First-principles data

HSE06 run on ReMo2TaSe8 (No. 25), neutral missing molybdenum atom (site 1 of 2), 24-atom cell finished: electronic density of states near the Fermi level (within about 0.4 eV) = 0.199 states/eV per atom, highest spin magnetic moment among all atomic sites = 0.448 μ_B
HSE06 run on GaCo4La (No. 187), cadmium-on-gallium substitution, 1 in 6 (remark: doubtful: the cells may be in different spin or electronic states, so their differences needn't come from the stated change) finished: electronic density of states near the Fermi level (within about 0.4 eV) = 0.391 states/eV per atom, DOS spin polarization near EF = -27.13 %, net spin magnetisation per cell = 37.07 μ_B, highest spin magnetic moment among all atomic sites = 1.913 μ_B
r²SCAN run on Cu3Co7 (No. 156), nickel-on-cobalt substitution (site 7 of 7), 3.57% Ni finished: electronic density of states near the Fermi level (within about 0.4 eV) = 0.661 states/eV per atom, DOS spin polarization near EF = -58.88 %, net spin magnetisation per cell = 47.04 μ_B, highest spin magnetic moment among all atomic sites = 1.814 μ_B
PBEsol run on BiCu2La3O8 (No. 99), chromium-on-copper substitution (site 1 of 2), 1 in 4 (remark: doubtful: the average over energy may be far from the value at the Fermi level itself, and can even change the other way) finished: electronic density of states near the Fermi level (within about 0.4 eV) = 0.180 states/eV per atom
PBEsol run on Rh3Co7 (P-6m2) finished: electronic density of states near the Fermi level (within about 0.4 eV) = 1.173 states/eV per atom, DOS spin polarization near EF = -15.54 %, highest spin magnetic moment among all atomic sites = 1.798 μ_B
r2SCAN+SOC run on CuIrBa (No. 12) finished: electronic density of states near the Fermi level (within about 0.4 eV) = 0.459 states/eV per atom
HSE06 run on Zn5Au6Mg (No. 12), neutral carbon interstitial, 24-atom cell finished: electronic density of states near the Fermi level (within about 0.4 eV) = 0.230 states/eV per atom
HSE06 run on YPtAg2 (I4/mmm), Mg substituting for Ag, 1 in 18 finished: electronic density of states near the Fermi level (within about 0.4 eV) = 0.258 states/eV per atom
r2SCAN+rVV10 run on Mo3TaSe7Te (No. 8), neutral missing selenium atom (site 3 of 7), 24-atom cell finished: electronic density of states near the Fermi level (within about 0.4 eV) = 0.232 states/eV per atom
r²SCAN run on Ca8As5P (I-4), Si substituting for As (site 1 of 2), 1 in 10 finished: electronic density of states near the Fermi level (within about 0.4 eV) = 0.471 states/eV per atom
HSE12s run on CsCl-type AlPd finished: electronic density of states near the Fermi level (within about 0.4 eV) = 0.280 states/eV per atom
PBEsol run on Ga4NiPt3La2 (No. 115), neutral native gallium interstitial, 30-atom cell finished: electronic density of states near the Fermi level (within about 0.4 eV) = 0.592 states/eV per atom
WC run on HfFe5 (F-43m), Zr substituting for Hf, 1 in 4 finished: electronic density of states near the Fermi level (within about 0.4 eV) = 0.984 states/eV per atom, DOS spin polarization near EF = -26.19 %, net spin magnetisation per cell = 39 μ_B, highest spin magnetic moment among all atomic sites = 2.735 μ_B
TM run on Ni6Pt3Co5 (No. 156) finished: electronic density of states near the Fermi level (within about 0.4 eV) = 1.164 states/eV per atom, DOS spin polarization near EF = -67.35 %, highest spin magnetic moment among all atomic sites = 1.876 μ_B
r2SCAN-L run on LaRh6Sn4 (P-6m2) finished: electronic density of states near the Fermi level (within about 0.4 eV) = 0.492 states/eV per atom
mBEEF run on AlMg3B8 (No. 191) finished: electronic density of states near the Fermi level (within about 0.4 eV) = 0.170 states/eV per atom
r²SCAN run on Cu2MgSrSi2 (No. 164) finished: electronic density of states near the Fermi level (within about 0.4 eV) = 0.384 states/eV per atom
HSE12s run on Ga4Ni3Sr3 (No. 160), neutral oxygen interstitial, 30-atom cell (remark: doubtful: the average over energy may be far from the value at the Fermi level itself, and can even change the other way) finished: electronic density of states near the Fermi level (within about 0.4 eV) = 0.325 states/eV per atom
LDA run on Ti5CN4 (No. 139) finished: electronic density of states near the Fermi level (within about 0.4 eV) = 0.391 states/eV per atom
r2SCAN+rVV10 run on Ba3Ti4O9 (R-3m), neutral Ti vacancy (site 1 of 2), 32-atom cell finished: electronic density of states near the Fermi level (within about 0.4 eV) = 0.267 states/eV per atom, DOS spin polarization near EF = 67.47 %, net spin magnetisation per cell = 3.993 μ_B, highest spin magnetic moment among all atomic sites = 0.622 μ_B
r²SCAN run on AlAu5Mn (No. 123), neutral manganese on the aluminum site, 28-atom cell finished: electronic density of states near the Fermi level (within about 0.4 eV) = 0.314 states/eV per atom, DOS spin polarization near EF = 0.63 %, net spin magnetisation per cell = 4.112 μ_B, highest spin magnetic moment among all atomic sites = 4.510 μ_B
HSE06 run on Zr6MnSn2 (P-62m) finished: electronic density of states near the Fermi level (within about 0.4 eV) = 0.791 states/eV per atom
PBEsol run on SrPd3CuB (P6/mmm) finished: electronic density of states near the Fermi level (within about 0.4 eV) = 0.283 states/eV per atom
r²SCAN run on ordered Ge2.5Si4.5C (No. 25), neutral missing germanium atom (next to 2 C and 2 Si), 32-atom cell finished: electronic density of states near the Fermi level (within about 0.4 eV) = 0.121 states/eV per atom